C5 Ge3 Pb4 Si4 (Pm) by DFT (r2SCAN) => mean distance from Pb to its 2 nearest neighbours 2.305 Å